We ran PET-OMat-S (machine-learned potential) on Cd substituting for Mg in MgHfB4 (space group Pmmm) (1 in 4) and found that its energy of substitution is 2.45 eV. When Ta substituting for Ti in TiSiO4 (space group Cmmm) (1 in 4) is calculated with LAK (remark: doubtful: it includes the strain energy of another functional's geometry), the energy of substitution is 1.00 eV. When Cr at the Sn position in SnTiSe$_{4}$ (space group P3m1) (1 in 4) is calculated with rVV10, the energy of substitution is -0.41 eV. When Pt substituting for Cu in LaCu2Si2 (space group I4/mmm) (1 in 10) is calculated with r²SCAN, the energy of substitution is -1.32 eV. We ran GGA-PBE on Te at the Bi position in InGa$_{2}$As$_{2}$Bi (space group P3m1) (1 in 4) (remark: doubtful) and found that its energy of substitution is -0.64 eV. When Bi at the Si position (site 1 of 2) in ZrSi$_{5}$N$_{8}$ (space group I$\bar{4}$) (1 in 10) is calculated with WC (remark: doubtful: it includes the strain energy of another functional's geometry), the energy of substitution is 5.31 eV. We ran r²SCAN on Pb at the In position (site 3 of 3) in ordered InP$_{0.6}$As$_{0.4}$ (space group Cm) (1 in 15) and found that its energy of substitution is 1.53 eV. When Pb substituting for In (next to 3 As and 1 P) in InGaPAs (space group P3m1) (1 in 8) is calculated with GGA-PBEsol (remark: doubtful), the energy of substitution is 1.22 eV.